First-principles data

[r²SCAN] NbIrSi in No. 62: mass per unit volume = 11.72 g cm⁻³, E_hull (compound itself excluded from the hull) = -209 meV per atom, cohesive energy (E_coh) = 7.01 eV per atom, total density of states (TDOS) at E_F = 0.19 per eV per atom